DFT (LDA) predicts that a sheet of MgZnBi has a work function of 4.0 eV. DFT-r2SCAN predicts that TaIrZn$_{2}$ (100) (I$\bar{4}$m2, #119) (4.2 Å thick layer) has a surface energy σ of 1.9 J/m^2. DFT (LDA) gives TiWN (110) (I4$_{1}$md, #109) (4.5 Å thick layer) a work function of 4.1 eV. DFT (LDA) predicts that a neutral magnesium antisite on the nickel site in MgCu4Sn-type MgLaNi$_{4}$ (24-atom host supercell) has a density of states within about 0.4 eV of the Fermi energy of 0.778 states/eV per atom. evGW0@r2SCAN gives MgCd$_{2}$O$_{3}$ (Cc, #9) a computed bandgap of 1.9 eV. DFT-PBEsol predicts that the (10-10) surface of NiAl5 (P-3m1) (7.3 Å film) has a surface energy σ of 1.2 J/m^2. MACE-MPA-0 (machine-learned potential) gives a phosphorus dopant on a tellurium site (site 1 of 3) in Ta$_{2}$Mo$_{2}$Se$_{5}$Te$_{3}$ (P3m1, #156) (1 out of 9) (remark: doubtful: it includes the strain energy of another functional's geometry) a ΔE$_{sub}$ of -0.1 eV. DFT-HSE06 predicts that TlAlMo$_{2}$O$_{8}$ (P$\bar{3}$m1, #164) has a computed bandgap of 5.3 eV. r2SCAN+rVV10 gives La$_{5}$Cu$_{4}$Zn (101) (P4/mmm, #123) (10.6 Å thick layer) a surface energy σ of 1.2 J/m^2. DFT-r2SCAN predicts that a gallium dopant on a gold site in Sr$_{3}$Au$_{2}$ (R$\bar{3}$, #148) (1 out of 12) has a cell parameter a of 9.694 Å, a unit cell dimension c of 18.48 Å, a mean dopant-site bond length (CN = 9) of 3.312 Å and a per-atom volume change ΔV/V$_{0}$ of 0.482 %. TPSS gives Mg$_{2}$Zn$_{2}$SnSiO$_{8}$ (C2/m, #12) a computed bandgap of 2.1 eV. DFT-r2SCAN predicts that KLiCu$_{2}$Cl$_{4}$ (I222, #23) has an atomic volume of 24 Å^3/atom.